We ran r2SCAN+rVV10 on the band of the Hf-Cl stretch of Cl bonded to Hf (one mode per cell) at the reacting site after the step Zr-O-H* + HfCl4 → Zr-O-HfCl3* + HCl (earlier: ZrCl4 binds at O-H and loses Cl as HCl, then H2O replaces the grafted group's Cl with OH, releasing HCl (three times)) on α-cristobalite SiO2(101) with 4.9 single silanols per nm² (1.6 nm² cell) (remark: the product may have lower forms) and found that its average bond length for the stretching mode is 2.391 angstrom and its longitudinal interatomic force constant (Cartesian IFC) of the bond is 10.1 eV/Å².